Calculated properties

Within PET-OMat-S (machine-learned potential), NbWGeSi3 [Amm2] (+2.4% biaxial strain in the (100) plane) is found to have a volume of 15 Å³ per atom. Within r²SCAN, alpha-Rh2O3 is found to have a volume of 11 Å³ per atom. Within SevenNet-0 (machine-learned potential), Al4P3As [R-3m, no. 166] is found to have a volume of 17 Å³ per atom. SiGe [Pmma, no. 51] (biaxially strained by -1% in the (100) plane) was studied in Tersoff (force field), where its volume equals 21 Å³ per atom. Ge2SbGaTe5 [P3m1] (-0.5% biaxial strain in the (0001) plane) was studied in DFT-LDA, where its volume equals 27 Å³ per atom. In7GaGeSe7 [P3m1, no. 156] was studied in r2SCAN+rVV10, where its volume equals 28 Å³ per atom. Within PET-OMAD-S (machine-learned potential), TlInSSe [P4/mmm, no. 123] (at 0.5 gigapascals) is found to have a volume of 24 Å³ per atom. CdGeI4 [Pm] (-1.5% uniaxial strain along [010]) was studied in PBE+D3(BJ), where its volume equals 35 Å³ per atom.